Calculated properties

Within ωB97M-V//ωB97X-D3(BJ), the gas-phase dissociative ionization e⁻ + LaEt2(NH2) → LaEt(NH2) + C2H5⁺ + 2 e⁻ (remark: not checked against measurements) is found to have an Eth (thermochemical, 0 K) of 10.65 eV.
the MoI4* → MoI3* + I* step on Si-terminated Mo3Si(110) at a N(CH3)2 precoverage of 3.7 nm⁻² (surface cell area 1.35 nm²) was studied in r2SCAN+rVV10//rev-vdW-DF2 (remark: the same calculation in rev-vdW-DF2 missed its lab check on clean surfaces' barriers; the layer rearranges into a higher form than its reference, and a lower one may exist; the barrier may be too high, as the path starts above the reactants' lowest state; the search may have missed a lower arrangement of the layer), where its activation barrier relative to the adsorbed reactant equals 1.23 eV.
Within r2SCAN with semicore states, an In atom (bonded to 5 O at 2.07 to 2.32 Å) in amorphous oxide of In and Ga in the atomic ratio 2:1 (non-defective cell, melt-quench realization 5) (remark: such values missed their lab check, which had only other elements; a learned potential made the glass) is found to have a ¹¹⁵In quadrupolar coupling constant C_Q of 158 MHz.
SiC (P63mc) (6H, relaxed (pure) shear in the (0001)[2-1-10] system) was studied in DFT-PBEsol (remark: not checked against measurements), where its critical engineering shear strain at the stress peak equals 28 %.
V_Si near the interface of Hf0.5Zr0.5O2/SiO2 on Si(001) (Si side of interface 1 (upper Si(001) face adjoining SiO2), depth 7.2 Å, site with 4 Si neighbors) was studied in hybrid DFT (HSE06) (remark: one site in one model), where its net spin magnetic moment in charge state +1 equals 1 μ_B, its minimum Si–Si distance across the vacancy (q = +1) equals 3.54 Å and its largest atomic Hirshfeld spin population, on Si, charge state +1 equals 0.47 μ_B.
Within r2SCAN + harmonic transition-state theory, C diffusing interstitially in TiAlN2 (I41/amd) (C on the N site with that atom kicked out in the ground state, along the fastest diffusion direction, in the (001) plane) (remark: not checked against measurements; most of the impurity would be trapped at vacancies, so a measured diffusivity would be lower) is found to have a log10 of the diffusion coefficient in m²/s at 100 °C of -33.1, a log10 of the diffusion coefficient in m²/s at 400 °C of -21.4, a log10 of the diffusion coefficient in m²/s at 800 °C of -16.0, an Arrhenius activation energy Ea of diffusion at 400 °C of 1.94 eV and a log10 D0 (D0 in m²/s, T = 400 °C) of -6.9.
A nearest-neighbor H_i–Y_Hf pair in zircon-type HfSiO4 (lowest-energy structure taken separately for each charge) was studied in hybrid DFT (HSE06) (remark: the supercell may bias an open shell's anisotropy; not checked against measurements), where its ε(+1/0) − E_VBM at ΔV/V = -1.5% (hydrostatic) equals 0.014 eV, its ε(+1/0) − E_VBM at ΔV/V = +1.5% (hydrostatic) equals 0.049 eV, its defect level E(+1/0) − Ev, (001) biaxial strain of -2% equals 0.026 eV, its defect level E(+1/0) − Ev, (001) biaxial strain of +2% equals 0.064 eV, its Fermi level above EV at which the stable charge state changes between +1 and 0, for the lowest-energy defect orientation at -1% strain under uniaxial stress along [100] equals 0.032 eV and its Fermi level above EV at which the stable charge state changes between +1 and 0, for the lowest-energy defect orientation at +1% strain under uniaxial stress along [100] equals 0.036 eV.
Within HSE06 on r2SCAN geometries, an O atom (bonded to 2 In and 1 Ga; 2.94 Å from the defect) at interstitial H (charge -1; as a hydroxyl; nearest metals Ga at 2.3 Å, Ga at 2.4 Å, In at 2.7 Å, In at 2.8 Å and In at 3.0 Å) in amorphous indium gallium zinc oxide with an atomic ratio of In:Ga:Zn = 2:3:1 (remark: such values missed their lab check; a learned potential made the glass; metals trap two of the electrons, and in HSE06 such forms are almost never as stable as charge +1; includes a lasting rearrangement of the glass) is found to have a C_Q(¹⁷O) of -3.28 MHz.